ωB97M-V/SMD//B3LYP-D4 with 12 explicit outer waters predicts that [Al(H₃SiO₄)₂(H₂O)₄]⁺ in aqueous solution (octahedral, singlet, ligand bound by 2 O, protonated at O ×6; ligand, in any protonation state: silicate) has a total intrinsic atomic orbital (IAO) charge on the outer waters of 0.44 e. harmonic transition-state theory on rev-vdW-DF2 predicts that the reaction HN(CH3)2* → N(CH3)2* + H* on Al/Co-terminated CoAl(110) (remark: this method missed its lab check on barriers) has a decadic logarithm of the forward rate coefficient in s⁻¹ at 200 °C of 5.0, a decadic logarithm of the forward rate coefficient in s⁻¹ at 300 °C of 6.5, a decadic logarithm of the forward rate coefficient in s⁻¹ at 400 °C of 7.5, a log10 of the reverse reaction rate per site in s⁻¹ at unit coverages and 300 °C of 2.0 and a base-10 logarithm of the reactive sticking coefficient at 300 °C of -2.0.